DFT results

about 15 Å of melt-quenched TiN sandwiched between fcc Cu(111) contacts, energetically lowest of 3 small configurations, bottom layer first, close-packed directions parallel, twinned leads by r2SCAN meta-GGA (remark: a learned potential made the glass; the film is partly ordered) → mean Bader charge of the interlayer's Ti atoms 1.75 e, mean Bader charge of the interlayer's N atoms -1.69 e